Computed values

According to r2SCAN+D3(BJ), monoclinic NbCdI4 [C2/m] has a volume of 33.7 Å³/atom.

According to PET-MAD-S 1.6 (machine-learned potential), rhombohedral sodium zinc fluoride (NaZnF3) [R3c] (remark: without LO-TO splitting) has a highest zone-center phonon frequency of 512 cm-1.